According to PBEsol, intermetallic Ir₆Zn₃Zr₂Al [Immm, No. 71] has a bulk modulus B_0 of 231 GPa.